Relaxed structures from a DFT study of atomic H adsorbed on Al/Cu-terminated θ-CuAl2(101)

They can include metastable forms and reference structures, such as a clean host or a free molecule. Learned potentials proposed many of the starting structures, and made any amorphous part.

A slab (Al48Cu24H), relaxed in rev-vdW-DF2 with the first 30 atoms held:
73
Lattice="12.0884 0 0 -3.0221 11.6434 0 0 0 20" pbc="T T F"
Al 3.979 2.763 6
Al 10.023 2.763 6
Al 0.957 6.644 6
Al 7.001 6.644 6
Al -2.065 10.525 6
Al 3.979 10.525 6
Cu 0 1.254 6.348
Cu 6.044 1.254 6.348
Cu 3.022 5.135 6.348
Cu 9.066 5.135 6.348
Cu 0 9.016 6.348
Cu 6.044 9.016 6.348
Al 0.957 3.626 6.696
Al 7.001 3.626 6.696
Al 3.979 7.507 6.696
Al 10.023 7.507 6.696
Al 0.957 11.388 6.696
Al 7.001 11.388 6.696
Al 2.065 1.235 7.896
Al 8.11 1.235 7.896
Al -0.957 5.116 7.896
Al 5.088 5.116 7.896
Al 2.065 8.997 7.896
Al 8.11 8.997 7.896
Cu 3.022 3.607 8.244
Cu 9.066 3.607 8.244
Cu 0 7.488 8.244
Cu 6.044 7.488 8.244
Cu 3.022 11.369 8.244
Cu 9.066 11.369 8.244
Al 5.053 2.077 8.589
Al 11.125 2.082 8.608
Al 2.056 5.976 8.587
Al 8.094 5.962 8.593
Al -0.965 9.844 8.593
Al 5.065 9.841 8.593
Al 0.974 3.6 9.727
Al 7.009 3.56 9.753
Al 3.993 7.45 9.762
Al 10.039 7.441 9.759
Al 0.955 11.341 9.785
Al 7.009 11.318 9.758
Cu 9.051 2.038 10.145
Cu -0.009 5.923 10.149
Cu 6.03 5.917 10.146
Cu 9.049 9.793 10.142
Cu 2.991 2.047 10.158
Cu 3 9.809 10.152
Al 0.973 0.474 10.467
Al 7.026 0.478 10.502
Al 3.973 4.368 10.521
Al 10.043 4.368 10.499
Al 7.007 8.247 10.507
Al 0.977 8.252 10.495
Al 5.072 1.992 11.585
Al 8.072 5.866 11.644
Al -0.992 9.74 11.619
Al 11.066 1.978 11.669
Al 2.018 5.877 11.658
Al 5.042 9.75 11.651
Cu 9.087 0.415 12.035
Cu 0.016 4.31 12.034
Cu 6.072 4.3 12.032
Cu 3.05 8.181 12.037
Cu 9.091 8.183 12.032
Cu 3.04 0.423 12.107
Al 1.597 2.498 12.263
Al 7.717 2.515 12.346
Al -1.365 6.389 12.35
Al 4.682 6.385 12.343
Al 7.701 10.267 12.345
Al 1.665 10.257 12.358
H 2.318 1.346 13.344

A slab (Al48Cu24H), relaxed in rev-vdW-DF2 with the first 30 atoms held:
73
Lattice="12.0884 0 0 -3.0221 11.6434 0 0 0 20" pbc="T T F"
Al 3.979 2.763 6
Al 10.023 2.763 6
Al 0.957 6.644 6
Al 7.001 6.644 6
Al -2.065 10.525 6
Al 3.979 10.525 6
Cu 0 1.254 6.348
Cu 6.044 1.254 6.348
Cu 3.022 5.135 6.348
Cu 9.066 5.135 6.348
Cu 0 9.016 6.348
Cu 6.044 9.016 6.348
Al 0.957 3.626 6.696
Al 7.001 3.626 6.696
Al 3.979 7.507 6.696
Al 10.023 7.507 6.696
Al 0.957 11.388 6.696
Al 7.001 11.388 6.696
Al 2.065 1.235 7.896
Al 8.11 1.235 7.896
Al -0.957 5.116 7.896
Al 5.088 5.116 7.896
Al 2.065 8.997 7.896
Al 8.11 8.997 7.896
Cu 3.022 3.607 8.244
Cu 9.066 3.607 8.244
Cu 0 7.488 8.244
Cu 6.044 7.488 8.244
Cu 3.022 11.369 8.244
Cu 9.066 11.369 8.244
Al 5.058 2.085 8.575
Al 11.121 2.082 8.595
Al 2.053 5.966 8.588
Al 8.086 5.966 8.58
Al -0.985 9.845 8.587
Al 5.095 9.857 8.606
Al 0.978 3.573 9.738
Al 7.012 3.561 9.745
Al 10.029 7.441 9.749
Al 0.967 11.322 9.745
Al 3.988 7.443 9.751
Al 7.036 11.341 9.815
Cu 3.008 2.036 10.145
Cu -0.017 5.917 10.142
Cu 6.024 5.913 10.147
Cu 9.059 2.032 10.15
Cu 3.025 9.814 10.154
Cu 9.049 9.804 10.161
Al 0.921 0.517 10.519
Al 7.045 0.49 10.519
Al 10.036 4.337 10.525
Al 3.976 4.372 10.5
Al 0.976 8.25 10.496
Al 7.009 8.224 10.474
Al 5.041 1.982 11.627
Al 8.069 5.854 11.63
Al 5.05 9.739 11.649
Al -0.997 9.751 11.626
Al 11.082 2.027 11.719
Al 2.021 5.876 11.653
Cu 3.032 0.416 12.015
Cu 0.036 4.309 12.028
Cu 6.046 4.305 12.027
Cu 9.104 8.149 12.023
Cu 3.04 8.186 12.028
Cu 9.127 0.427 12.137
Al 1.679 2.529 12.328
Al 7.661 2.511 12.322
Al -1.355 6.374 12.339
Al 4.68 6.399 12.336
Al 1.654 10.275 12.334
Al 7.629 10.099 12.359
H 10.282 1.144 13.069

A slab (Al48Cu24H), relaxed in rev-vdW-DF2 with the first 30 atoms held:
73
Lattice="12.0884 0 0 -3.0221 11.6434 0 0 0 20" pbc="T T F"
Al 3.979 2.763 6
Al 10.023 2.763 6
Al 0.957 6.644 6
Al 7.001 6.644 6
Al -2.065 10.525 6
Al 3.979 10.525 6
Cu 0 1.254 6.348
Cu 6.044 1.254 6.348
Cu 3.022 5.135 6.348
Cu 9.066 5.135 6.348
Cu 0 9.016 6.348
Cu 6.044 9.016 6.348
Al 0.957 3.626 6.696
Al 7.001 3.626 6.696
Al 3.979 7.507 6.696
Al 10.023 7.507 6.696
Al 0.957 11.388 6.696
Al 7.001 11.388 6.696
Al 2.065 1.235 7.896
Al 8.11 1.235 7.896
Al -0.957 5.116 7.896
Al 5.088 5.116 7.896
Al 2.065 8.997 7.896
Al 8.11 8.997 7.896
Cu 3.022 3.607 8.244
Cu 9.066 3.607 8.244
Cu 0 7.488 8.244
Cu 6.044 7.488 8.244
Cu 3.022 11.369 8.244
Cu 9.066 11.369 8.244
Al 5.072 2.088 8.588
Al 11.111 2.068 8.587
Al 2.042 5.963 8.591
Al 8.099 5.97 8.585
Al 5.068 9.847 8.583
Al -0.971 9.851 8.571
Al 0.973 11.335 9.746
Al 0.961 3.563 9.756
Al 7.017 3.558 9.762
Al 3.986 7.443 9.752
Al 10.036 7.452 9.754
Al 7.013 11.311 9.765
Cu 3.01 2.047 10.141
Cu 9.051 2.021 10.148
Cu 6.018 5.92 10.137
Cu -0.019 5.933 10.165
Cu 3.015 9.801 10.151
Cu 9.06 9.801 10.162
Al 0.962 0.515 10.49
Al 7.013 0.484 10.503
Al 10.061 4.303 10.474
Al 3.983 4.374 10.5
Al 7.033 8.243 10.518
Al 0.972 8.252 10.509
Al -0.948 9.834 11.54
Al 5.047 1.996 11.644
Al 8.039 5.837 11.573
Al 5.062 9.746 11.635
Al 11.091 1.972 11.654
Al 2.021 5.868 11.659
Cu 3.062 0.449 12.027
Cu 9.085 0.417 12.04
Cu 0.031 4.278 12.032
Cu 6.057 4.295 12.027
Cu 3.05 8.181 12.026
Cu 9.127 8.199 12.061
Al 1.674 2.515 12.347
Al 7.693 2.494 12.349
Al -1.424 6.251 12.26
Al 4.679 6.382 12.343
Al 1.674 10.288 12.337
Al 7.703 10.277 12.358
H -1.851 7.688 13.191
